Computed values

* dissociation step *CH2C(C)C → *CH2CC + *C on the (0001) facet of Ru: RPBE//rev-vdW-DF2 intrinsic activation energy of the surface step, from the adsorbed reactant 0.29 eV
* the reaction BCl2* → BCl* + Cl* on Mo(111): r²SCAN+rVV10//rev-vdW-DF2 (remark: the same calculation in rev-vdW-DF2 missed its lab check) intrinsic activation energy of the surface step, from the adsorbed reactant 0.10 eV